First-principles data

Calculations on O2STi2 (C2) with DFT (PBEsol) (remark: doubtful: the cell and its end members may not have kept one structure) yield an alloy formation enthalpy from the Immm parent compounds Ti2O3 and Ti2S3 of 190.7 meV atom⁻¹. With MS-PBEl, we obtain for O3S3Ti4 (C2) (remark: doubtful: it includes the strain energy of another functional's geometry) an alloy formation enthalpy from the Immm parent compounds Ti2O3 and Ti2S3 of 144.8 meV atom⁻¹.